Computed values

r²SCAN+rVV10 gives a surface Mo atom (bonded to 2 O and 10 Mo, and to O of the adsorbate; 1.1 Å below the adsorbate-free surface's top heavy atom; one of 2 alike) beside reacted H2O2 (split into 2 × OH (on Mo)) on Mo(110)-(2×1) with 0.5 ML of O in threefold hollow sites (coverage 0.89 per nm²) (remark: other products may be lower) a shortest bond length Mo-O of 2.04 Å, a longest bond length Mo-O of 2.07 Å, a shortest bond length Mo-Mo of 2.69 Å, a longest bond length Mo-Mo of 3.17 Å and a bond length Mo-O (to the adsorbate) of 2.22 Å.